First-principles data

Within HSE06 on r2SCAN geometries, an O atom (bonded to 1 In, 1 Ga and 1 Zn; 2.72 Å from the defect) at an O vacancy (charge +2; the missing O was bonded to 1 In and 3 Zn; nearest metals Zn at 2.0 Å, Zn at 2.0 Å, In at 2.4 Å, Zn at 2.5 Å and Zn at 2.9 Å) in amorphous In-Ga-Zn oxide (In:Ga:Zn = 1:3:6) (remark: such values missed their lab check; a learned potential made the glass) is found to have a C_Q(¹⁷O) of 4.29 MHz.
Within r²SCAN, an O atom (bonded to 3 Ga; 3.72 Å from the defect) at interstitial H (charge +1; as a hydroxyl; nearest metals Ga at 2.4 Å, Zn at 2.5 Å, Ga at 2.6 Å, Ga at 3.0 Å and Ga at 3.1 Å) in a-GaZnO (Ga:Zn = 2:1) (remark: such values missed their lab check; a learned potential made the glass) is found to have a C_Q(¹⁷O) of 6.14 MHz and a η$_Q$ of 0.69.
An O atom (bonded to 3 Ga; 3.46 Å from the defect) at interstitial H (charge +1; as a hydroxyl; nearest metals Ga at 2.4 Å, Ga at 2.5 Å, Ga at 2.5 Å, Zn at 3.0 Å and Ga at 3.1 Å) in a-GaZnO (Ga:Zn = 5:1) was studied in r²SCAN (remark: such values missed their lab check; a learned potential made the glass), where its C_Q(¹⁷O) equals 6.37 MHz and its η$_Q$ equals 0.34.
Within LAK on r2SCAN geometries, an O atom (bonded to 3 In; 3.16 Å from the defect) at an O vacancy holding one H (charge +1; as H on metal; the missing O was bonded to 3 In; nearest metals In at 1.9 Å, In at 2.0 Å, In at 2.1 Å, Zn at 3.5 Å and In at 3.5 Å) in a-InZnO (In:Zn = 5:1) (remark: such values missed their lab check; a learned potential made the glass) is found to have a C_Q(¹⁷O) of 5.21 MHz.
Within r²SCAN, an O atom (bonded to 3 Ga at 1.87 to 1.91 Å) (the lower in coupling of 2 such) in Ga$_2$O$_3$ with an amorphous structure (quenched structure 7, no defects) (remark: such values missed their lab check; a learned potential made the glass) is found to have a C_Q(¹⁷O) of 6.27 MHz and a η$_Q$ of 0.43.
An O atom (bonded to 1 In and 2 Ga; 2.40 Å from the defect) at an O vacancy (charge +2; the missing O was bonded to 1 In and 2 Ga; nearest metals Ga at 2.0 Å, Ga at 2.1 Å, In at 2.2 Å, Ga at 3.3 Å and Ga at 3.5 Å) in a-InGaO (In:Ga = 1:2) was studied in LAK on r2SCAN geometries (remark: such values missed their lab check; a learned potential made the glass), where its C_Q(¹⁷O) equals 5.75 MHz.
Within HSE06 on r2SCAN geometries, an O atom (bonded to 3 In and 2 Zn at 2.06 to 2.44 Å) in amorphous In-Zn oxide (In:Zn = 1:2) (defect-free, quenched sample 7) (remark: such values missed their lab check; a learned potential made the glass) is found to have a C_Q(¹⁷O) of 1.36 MHz.
An O atom (bonded to 1 Ga and 3 Zn at 1.82 to 2.13 Å) in amorphous Ga-Zn oxide (Ga:Zn = 1:1) (defect-free, quenched sample 5) was studied in HSE06 on r2SCAN geometries (remark: such values missed their lab check; a learned potential made the glass; the sign means little, as η is near 1), where its C_Q(¹⁷O) equals 1.15 MHz.
An O atom (bonded to 1 In, 1 Ga and 1 Zn; 3.22 Å from the defect) at an O vacancy (charge 0; the missing O was bonded to 1 In and 3 Zn; nearest metals Zn at 1.5 Å, Zn at 1.6 Å, Zn at 1.6 Å, In at 2.4 Å and Zn at 3.6 Å) in amorphous In-Ga-Zn oxide (In:Ga:Zn = 1:1:4) was studied in r²SCAN (remark: such values missed their lab check; a learned potential made the glass), where its C_Q(¹⁷O) equals 3.57 MHz and its η$_Q$ equals 0.23.
Within HSE06 on r2SCAN geometries, an O atom (bonded to 1 In, 2 Ga and 1 Zn at 1.88 to 2.29 Å) in amorphous 2:3:1 indium-gallium-zinc oxide (quenched structure 5, no defects) (remark: such values missed their lab check; a learned potential made the glass) is found to have a C_Q(¹⁷O) of -3.29 MHz.
Within HSE06 on r2SCAN geometries, an O atom (bonded to 1 In and 2 Ga at 1.86 to 2.19 Å) in amorphous 1:4:1 indium-gallium-zinc oxide (quenched structure 7, no defects) (remark: such values missed their lab check; a learned potential made the glass) is found to have a C_Q(¹⁷O) of -2.68 MHz.
An O atom (bonded to 2 In and 1 Ga; 2.48 Å from the defect) at an O vacancy holding one H (charge -1; as H on metal; the missing O was bonded to 3 In and 1 Ga; nearest metals In at 1.6 Å, Ga at 1.7 Å, In at 2.4 Å, In at 2.4 Å and Ga at 3.6 Å) in a-InGaO (In:Ga = 1:1) was studied in LAK on r2SCAN geometries (remark: such values missed their lab check; a learned potential made the glass; metals trap two of the electrons, and in HSE06 such forms are almost never as stable as charge +1), where its C_Q(¹⁷O) equals 5.19 MHz.
An O atom (bonded to 1 Ga and 2 Zn at 1.88 to 1.91 Å) in amorphous Ga-Zn oxide (Ga:Zn = 1:2) (defect-free, quenched sample 5) was studied in HSE06 on r2SCAN geometries (remark: such values missed their lab check; a learned potential made the glass), where its C_Q(¹⁷O) equals 5.09 MHz.
Within r²SCAN, an O atom (bonded to 4 In; 3.67 Å from the defect) at an O vacancy (charge 0; the missing O was bonded to 1 In and 2 Zn; nearest metals Zn at 1.7 Å, In at 1.8 Å, Zn at 2.4 Å, In at 3.5 Å and In at 3.5 Å) in amorphous In-Zn oxide (In:Zn = 2:1) (remark: such values missed their lab check; a learned potential made the glass; includes a lasting rearrangement of the glass) is found to have a C_Q(¹⁷O) of -2.45 MHz and a η$_Q$ of 0.67.
An O atom (bonded to 1 In and 2 Ga; 2.62 Å from the defect) at interstitial H (charge -1; as a hydroxyl; nearest metals Ga at 2.6 Å, Ga at 2.6 Å, Ga at 2.7 Å, Ga at 2.8 Å and Ga at 3.0 Å) in amorphous In-Ga oxide (In:Ga = 1:5) was studied in LAK on r2SCAN geometries (remark: such values missed their lab check; a learned potential made the glass; metals trap two of the electrons, and in HSE06 such forms are almost never as stable as charge +1; includes a lasting rearrangement of the glass; the sign means little, as η is near 1), where its C_Q(¹⁷O) equals -4.75 MHz.
An O atom (bonded to 4 Zn; 3.78 Å from the defect) at an O vacancy holding two H (charge +2; as one H on metal and a hydroxyl; the missing O was bonded to 2 In and 2 Zn; nearest metals In at 2.1 Å, In at 2.2 Å, Zn at 2.6 Å, Zn at 3.1 Å and Zn at 3.2 Å) in amorphous 2:1:3 indium-gallium-zinc oxide was studied in HSE06 on r2SCAN geometries (remark: such values missed their lab check; a learned potential made the glass; the sign means little, as η is near 1), where its C_Q(¹⁷O) equals -1.34 MHz.